RPBE run on Si dangling bond back-bonded to two Si and one O near the SiO2/Si(001) interface, 1.2 Å into the Si from interface 1, total charge 0, reaction: Si-Cl + H2O → Si-OH + HCl (remark: one path at one site in one model; an end point may not be fully relaxed; not checked against measurements) finished: energy of the initial state relative to the neutral passivated site alone and H2O in the gas = -0.14 eV, energy of the transition state relative to the neutral passivated site alone and H2O in the gas = 1.47 eV, energy of the final state relative to the neutral passivated site alone and H2O in the gas = 1.33 eV